Calculated properties

HSE06 predicts that Sc(i)^× in In2Sc3Y3N8 [Pm] (32-atom simulation cell, with respect to the elemental phases) (remark: doubtful: it includes the strain energy of another functional's geometry) has an energy of formation of 5.20 eV.

PBEsol predicts that a neutral Zn interstitial in Cd5Zn3Se8 [P3m1] (48-atom cell, from the pure elements) has an energy of formation of 1.73 eV.

r2SCAN predicts that V(Ca)^× in Ag3ScCa2 [P4/mmm] (24-atom simulation cell, with respect to the elemental phases) has an energy of formation of 1.75 eV.

SevenNet-l3i5 (machine-learned potential) gives Ca(i)^× in Cu2Pt3Ca [P6/mmm] (36-atom simulation cell, with respect to the elemental phases) an energy of formation of -0.41 eV.

r2SCAN gives V(Na)^× in NaSO2Br [P2_1/m] (30-atom simulation cell, with respect to the elemental phases) (remark: doubtful: it includes the strain energy of another functional's geometry) an energy of formation of 4.57 eV.

rev-vdW-DF2 predicts that V(Sr)^× (next to 3 Pd) in AuPd5Sr8 [I-4] (28-atom simulation cell, with respect to the elemental phases) (remark: doubtful: it includes the strain energy of another functional's geometry) has an energy of formation of 1.89 eV.

r2SCAN predicts that a neutral C interstitial in Ti2GaC [R-3m] (64-atom cell, from the pure elements) has an energy of formation of 1.25 eV.

PBEsol gives a neutral Ta vacancy in ZrTaIr6 [P4/mmm] (32-atom cell, from the pure elements) an energy of formation of 5.98 eV.

HSE06 predicts that V(Pd)^× (next to 2 Ge and 9 Pd) in Pd4Ge [Cmmm] (30-site supercell, μ_Ge at the Ge-rich limit) (remark: doubtful: it includes the strain energy of another functional's geometry) has an energy of formation of 0.91 eV.

HSE06 gives H(i)^× in Al5P2Sb3 [Imm2] (30-atom simulation cell, with respect to the elemental phases) (remark: doubtful: it includes the strain energy of another functional's geometry) an energy of formation of 1.60 eV.

PET-OMat-S (machine-learned potential) predicts that v(Ti)^× (site 7 of 7) in VTi7C2N6 [P1] (32-atom simulation cell, with respect to the elemental phases) has an energy of formation of 4.91 eV.

PBEsol predicts that a neutral Pt vacancy in YPtPdIn [P-3m1] (32-atom cell, from the pure elements) has an energy of formation of 1.81 eV.